Simulation summary

Task: estimate the HISS+SOC result for Cl3 Cs2 I1 Sn1 [I4mm].
Answer: theoretical band gap 2.16 eV

Task: estimate the DD-r2SCANH result for Cd1 Hg1 Se4 Zn2 [P4̄2m] (shear strain of +1.5% between the [110] and [001] directions).
Answer: theoretical band gap 1.50 eV

Task: estimate the LC-ωPBE result for ZnAlAsS [R3m] (-1.2% biaxial strain in the (0001) plane).
Answer: theoretical band gap 6.99 eV

Q: What does HSE06 give for As2 Ba2 Mn1 O2 Zn2 [I4/mmm] ((001) plane strained biaxially by +1%)?
A: The theoretical band gap is 0.00 eV.

Task: estimate the SCAN0 result for Mg1 S2 Se1 Sn2 [Immm] (in the MgPb₂S₂Se lattice).
Answer: theoretical band gap 1.30 eV

Q: What does HISS+SOC give for C1 F1 La1 O3 [P6̄2m]?
A: The theoretical band gap is 7.84 eV.

Q: What does DD-r2SCANH give for Ba2 Br1 Ga1 O3 [P4/nmm] (in the Ba₂InO₃Br lattice)?
A: The theoretical band gap is 3.89 eV.

Q: What does mBEEF give for Al2 Ga1 N4 Sc1 [Pmm2]?
A: The theoretical band gap is 3.18 eV.